First-principles data

interstitial O$_2$ in amorphous InGaZnO_x (In:Ga:Zn = 3:1:1) | HSE06 (remark: a learned potential made the glass; not checked against measurements, and a related check on crystals missed) | standard deviation over sites beside voids of the effective correlation energy U: 0.38 eV